Simulation summary

* FO3Rb2V (Pnma, orthorhombic): PBE+U highest spin magnetic moment among all atomic sites 0.000 μ_B
* Li2MnN2 (P-3m1, trigonal): PBEsol highest spin magnetic moment among all atomic sites 2.491 μ_B